{"formula": "WBi3O7", "sg": "No. 5", "xc": "HSE06", "computed band gap [eV]": 1.24}